Crystal	Symmetry	Case	Method	Remark	Result
(100)-oriented orthorhombic SrMgSn surface	No. 62	t_film = 8.1 Å	r2SCAN+rVV10	doubtful: it includes the strain energy of another functional's geometry	surface energy per unit area 1.10 J/m²
hexagonal CoPd	No. 187	Al_Co (next to 9 Co and 3 Pd), 6.25% Al doping	DFT-PBEsol	-	unit cell dimension a 2.652 Å; c 16.82 Å; average nearest-neighbor distance at the 12-coordinate dopant site 2.587 Å; change in cell volume per atom 0.427 %
hexagonal Y₂RhSi₃	No. 194	Hf_Y (next to 12 Si), 1-in-8 replacement	hybrid DFT (HSE06)	-	density of states within about 0.4 eV of the Fermi energy 0.229 states/eV per atom
CrOCl	Pmmn	sheet, 1 layer	rev-vdW-DF2	-	ionisation energy 5.82 eV
Sr4TaTi3O12	Im-3m	neutral O interstitial, 40-atom cell	DFT (r2SCAN)	-	max. displacement of host atoms 0.698 Å
orthorhombic Y₂Pd₄GaSn₃	No. 21	-	hybrid DFT (HSE06)	-	density of states within about 0.4 eV of the Fermi energy 0.408 states/eV per atom
cubic IrRhCuSi	No. 216	neutral Vac_Ir, 32-atom supercell	DFT (r2SCAN)	-	mean radial displacement of the defect's first coordination shell (positive outward) -0.120 Å; max. displacement of host atoms 0.261 Å
SrYCuS3	Cmcm	neutral Sr-on-Y antisite, 36-atom cell	DFT (r2SCAN)	-	mean radial displacement of the defect's first coordination shell (positive outward) 0.122 Å; max. displacement of host atoms 0.154 Å
rhombohedral Sc₂BiS	No. 166	-	DFT-PBEsol	without LO-TO splitting	maximum zone-center phonon frequency (no LO-TO splitting) 318 cm^-1
(10-10)-oriented rhombohedral PdCu surface	No. 166	t_film = 9.3 Å	hybrid DFT (HSE06)	doubtful: it includes the strain energy of another functional's geometry	surface energy per unit area 1.52 J/m²
triclinic TiNb₄TaC₆	No. 1	neutral Vac_C (next to 4 Nb and 2 Ta), 36-atom supercell, referenced to the pure elements	hybrid DFT (HSE06)	doubtful: it includes the strain energy of another functional's geometry	formation energy E_f 0.16 eV
Cs₂In₂As₂S	-	(110)-cut slab, ~12 Å thick, indexed on the ordered crystal's axes, outermost Cs replaced by K	DFT (LDA)	-	ionisation energy 3.69 eV
monoclinic Y₂STeSe	No. 8	-	rev-vdW-DF2	-	E_f -1.79 eV per atom
monoclinic barium tungstate (BaWO₄)	No. 15	Pd_W, 1-in-4 replacement	hybrid DFT (HSE06)	-	substitution energy 12.58 eV
monoclinic indium(I) selenide (In₂Se)	No. 12	Pb_In (next to 4 In and 2 Se), 1-in-16 replacement	OFR2	-	density of states within about 0.4 eV of the Fermi energy 0.234 states/eV per atom
BaLaNO	Pca21	(100) surface, 7.4 Å film	HISS	-	calculated minimum direct band gap 1.718 eV
tetragonal TiSi₄C₅	No. 82	neutral Si_C (next to 4 Si), 40-atom supercell	hybrid DFT (HSE06)	-	mean radial displacement of the defect's first coordination shell (positive outward) 0.296 Å; max. displacement of host atoms 0.296 Å
rhombohedral Ba₃FeO₄	No. 167	neutral Arᵢ, 32-atom supercell, referenced to the pure elements	r2SCAN+rVV10	-	formation energy E_f 3.54 eV
Co3Zn	P-6m2	(11-20) surface, 6.3 Å film	DFT (r2SCAN)	-	density of states within about 0.2 eV of the Fermi energy 0.652 states/eV per atom; spin polarization around the Fermi energy -45.39 %; maximum spin magnetic moment on a single atom 2.110 Bohr magnetons
RuB2	Pmmn	-	HSE12	-	density of states within about 0.4 eV of the Fermi energy 0.113 states/eV per atom
Sn3Ge2Si7	Cm	-	hybrid DFT (HSE06)	doubtful: the average over energy may be far from the value at the Fermi level itself, and can even change the other way	density of states within about 0.4 eV of the Fermi energy 0.037 states/eV per atom
trigonal nickel perrhenate (NiRe₂O₈)	No. 164	neutral Vac_O (1-fold site), 33-atom supercell	LDA+U	-	net spin magnetic moment per cell 6 Bohr magnetons; maximum spin magnetic moment on a single atom 1.705 Bohr magnetons
(10-10)-oriented hexagonal Sc₂ZrAl₆ surface	No. 191	t_film = 19.9 Å	DFT (r2SCAN)	-	average nearest-neighbor distance 2.718 Å; film thickness (nucleus to nucleus) 18.05 Å; separation of the closest pair of atoms 2.562 Å
trigonal MgCd₅Se₂Te₄	No. 156	Sb_Te (site 3 of 4), 1-in-12 replacement	DFT (r2SCAN)	doubtful: the moment doesn't fit the electron count, so bands are partly filled on this k-mesh	net spin magnetic moment per cell 0.556 Bohr magnetons; maximum spin magnetic moment on a single atom 0.176 Bohr magnetons
tetragonal titanium monotelluride (TiTe)	No. 129	two-dimensional (2D) nanosheet, 1L	r2SCAN+D3(BJ)	-	density of states within about 0.2 eV of the Fermi energy 0.794 states/eV per atom
monoclinic RbNaCuP	No. 11	-	hybrid DFT (HSE06)	-	E_f -0.37 eV per atom
Cs2AgNbS4	Fddd	(010) surface, 7.0 Å film	DFT (LDA)	doubtful: it includes the strain energy of another functional's geometry	surface energy per unit area 0.21 J/m²
monoclinic Ti₂HfMoC₄	No. 12	-	PET-OMAD-S (machine-learned potential)	-	bulk modulus B0 249 GPa
orthorhombic La₂Rh₄ZnGe₃	No. 21	Si_Ge (4-fold site), 1-in-9 replacement	r2SCAN+SOC	doubtful: it includes the strain energy of another functional's geometry	substitution energy -0.28 eV
trigonal LuAgTe₂	No. 164	Se_Te, 1-in-18 replacement	DFT-PBEsol	-	substitution energy -0.57 eV
(110)-oriented tetragonal MgGa₂ surface	No. 139	t_film = 6.4 Å	r2SCAN+SOC	-	surface energy per unit area 0.56 J/m²
cubic ZrV₄W	No. 216	neutral vanadium-on-W antisite defect, 24-atom supercell, referenced to the pure elements	revTPSS	doubtful: it includes the strain energy of another functional's geometry	formation energy E_f 0.68 eV